Zn4Sn3TaN8 (space group Cm)
functional: DFT-r2SCAN
elastic shear modulus: 59 GPa
elastic modulus (E): 155 GPa

Mg2GaTi9N12 (space group P-3m1)
functional: DFT-r2SCAN
elastic shear modulus: 195 GPa
elastic modulus (E): 472 GPa

HfOs2 (space group P63/mmc)
functional: DFT-r2SCAN
elastic shear modulus: 98 GPa
elastic modulus (E): 263 GPa

ScBr3 (space group P63/mcm)
functional: r2SCAN+rVV10
elastic shear modulus: 7 GPa
elastic modulus (E): 17 GPa

Au6Sn7Si3P12 (space group R3)
functional: r2SCAN+rVV10
elastic shear modulus: 35 GPa
elastic modulus (E): 92 GPa

CuNi3O6 (space group Cmmm)
functional: DFT-r2SCAN
elastic shear modulus: 80 GPa
elastic modulus (E): 214 GPa

Lu3MgCu4Sn4 (space group P-43m)
functional: DFT-r2SCAN
elastic shear modulus: 50 GPa
elastic modulus (E): 126 GPa

U4WMo (space group P6/mmm)
functional: DFT (LDA)
elastic shear modulus: 102 GPa
elastic modulus (E): 265 GPa

Ta5W4B2 (space group Pmmn)
functional: DFT-r2SCAN
elastic shear modulus: 119 GPa
elastic modulus (E): 313 GPa

Ca3Ta2Nb4O12 (space group Pmc21)
functional: DFT-r2SCAN
elastic shear modulus: 85 GPa
elastic modulus (E): 218 GPa

barium diselenide (BaSe2) (space group C2/c)
functional: r2SCAN+rVV10
elastic shear modulus: 12 GPa
elastic modulus (E): 32 GPa

V2BrClF4 (space group P2/m)
functional: r2SCAN+U+rVV10
elastic shear modulus: 18 GPa
elastic modulus (E): 46 GPa